{"compound": "Zr₃Ti₄N₇", "space_group": "No. 12", "system": "-0.8% uniaxial strain along [001]", "method": "PET-OMAD-S (machine-learned potential)", "strain energy Es [meV/atom]": 0.810, "uniaxial stress σ (positive in tension) [GPa]": -3.124}
{"compound": "Ru₂SnSeS₂", "space_group": "No. 7", "system": "+3% uniaxial strain along [010]", "method": "PET-MAD-S 1.6 (machine-learned potential)", "V/N [Å3/atom]": 18.2}